First-principles data

Task: estimate the r2SCAN+rVV10 result for an unsupported 6-cation-layer ZrO₂ (001) slab cleaved from the monoclinic P21/c phase (2×1 cell, bare, doped with 2 N for O and 1 O vacancy per 54 Å² cell, dopants in the second cation layer) (remark: not checked against measurements; includes a move of the O vacancy to the surface).
Answer: mean cation coordination number of N 3, mean N bond distance 2.055 Å, average Bader charge of N -1.61 e, minimum distance between nitrogen atoms 5.78 Å, min. V_O–N spacing 3.51 Å and average bond vector change in regions remote from the dopants 0.02 Å